Computed values

Within r2SCAN meta-GGA, the Σ5 (210)[001] symmetric tilt CSL boundary in L1₂ Al₃Sc with Al substituted by Ni (solute at its minimum-energy site, area per solute 1.12 nm²) is found to have a shortest Ni-Al distance from the solute of 2.41 Å, a shortest Ni-Sc distance from the solute of 3.06 Å and a Voronoi volume of the Ni solute of 16.3 Å³.